rev-vdW-DF2 gives an ordered monolayer of the amine C18H39N (R-NH2 → RNH2*, R = octadecyl) on adsorbate-free TiN(100) (3.74 molecules per nm², 1 per cell) (remark: this kind of calculation missed its lab check) a d_SAM (top uncoated-surface atom to top adsorbate atom, excl. H) of 16.6 Å.